Task: estimate the r2SCAN with HSE06's shift result for melt-quenched amorphous AlSiHfOx (Al:Si:Hf = 39:33:28) (remark: a learned potential made the glass).
Answer: computed optical band gap (Tauc) 5.95 eV and refractive index n at λ = 633 nm 1.713

Task: estimate the r2SCAN with HSE06's shift result for amorphous Ta52Nb41Ge7 oxide (remark: a learned potential made the glass).
Answer: computed optical band gap (Tauc) 4.32 eV and refractive index n at λ = 633 nm 2.077

Task: estimate the r2SCAN with HSE06's shift result for melt-quenched amorphous HfNbOx (Hf:Nb = 50:50) (remark: a learned potential made the glass).
Answer: computed optical band gap (Tauc) 4.20 eV and refractive index n at λ = 633 nm 2.123

Task: estimate the r2SCAN with HSE06's shift result for melt-quenched amorphous Ga–Sb–Te–Se (12 at.% Ga, 30 at.% Sb, 25 at.% Te and 33 at.% Se) (remark: a learned potential made the glass; this method failed a lab check: Tauc gap, between like materials).
Answer: computed optical band gap (Tauc) 1.00 eV